Computed values

When trigonal Sr2BaAs2 (space group P-3m1) is calculated with r²SCAN, the energy of formation is -1.4 eV per atom.
When Mn2SiMoC4 (space group P3m1) is calculated with BLYP (remark: doubtful: it includes the strain energy of another functional's geometry), the energy of formation is 0.2 eV per atom.
We ran r2SCAN+rVV10 on hexagonal boron monoselenide (space group P63/mmc) and found that its energy of formation is 1.0 eV per atom.
When cubic Ca3AsBr3 (space group Pm-3m) is calculated with GGA-PBEsol, the energy of formation is -1.9 eV per atom.
When TiRuCoGa (space group F-43m) is calculated with GGA-PBEsol, the energy of formation is -0.6 eV per atom.
We ran LDA on rhombohedral SrMgNF (space group R3m) (remark: doubtful: it relaxed to a cell whose proportions differ from the given one's by over 8%) and found that its energy of formation is -2.1 eV per atom.
We ran AM05 on ZrHfRu (space group I4mm) (remark: doubtful: it includes the strain energy of another functional's geometry) and found that its energy of formation is -0.4 eV per atom.
We ran GGA-PBEsol on tetragonal Ga2LuGe2 (space group I4/mmm) and found that its energy of formation is -0.2 eV per atom.
When rhombohedral Hg3AgMg2 (space group R-3m) is calculated with HSE, the energy of formation is 0.0 eV per atom.
We ran GGA-PBEsol on trigonal ScInNa2S4 (space group P-3m1) and found that its energy of formation is -1.3 eV per atom.
When tetragonal Pt2Co5Mn (space group I4/mmm) is calculated with r²SCAN, the energy of formation is -0.2 eV per atom.
When In4PNSb2 (space group Amm2) is calculated with PET-MAD-S 1.6 (machine-learned potential), the energy of formation is 0.0 eV per atom.